amorphous InGaZnO4, O atom (neighbours Ga at 1.87 Å (which has 4 O), In at 2.16 Å (5 O), Zn at 2.26 Å (5 O), In at 2.34 Å (5 O); 2.39 Å from the defect) at an O vacancy (charge +2; the missing O was bonded to 3 In and 1 Zn; nearest metals Zn at 1.7 Å, In at 2.2 Å, In at 2.3 Å, Ga at 3.1 Å and Ga at 3.3 Å), 1 eV broadening, energy scale calibrated to ZnO's measured peak by r²SCAN with half a core hole (remark: not checked against measurements; a learned potential made the glass; includes a lasting rearrangement of the glass) → oxygen K-edge photoabsorption cross section at peak 1 of 2 0.99 Mb, σ_abs at O K-edge peak 2 of 2 1.29 Mb